Simulation summary

Task: estimate the DFT-PBEsol result for Cu₃Fe in P4/mmm (under biaxial strain of +2.4% in the (001) plane, other dimensions fixed).
Answer: mean density of states in a window of roughly ±0.4 eV centred on EF 1.065 states/eV per atom, largest on-site spin moment 2.776 μ_B and mean in-plane normal stress in the tension-positive convention 7.484 GPa

Task: estimate the DFT-PBEsol result for TbTe₂ in P4/nmm (biaxial ε∥ = +0.75%, (001) plane).
Answer: unit cell dimension a 4.392 Å, length of lattice vector c 8.856 Å, crystal density 8.050 g/cm³, mean NN distance 3.140 Å, smallest first-neighbour distance of tellurium 3.106 Å and longest Te–neighbour distance in the first coordination sphere 3.280 Å